Fe2GeO4 [Fd-3m] (on the r2SCAN+U structure) was studied in r²SCAN0, where its calculated energy gap equals 3.21 eV. Experiment gives it an optical gap of 2.3 eV (spinel, single crystal, approximate, optical absorption edge).
rhombohedral KIO3 [R3m] was studied in HSE06+D3, where its lattice constant a equals 6.187 Å and its c-axis lattice parameter equals 7.684 Å.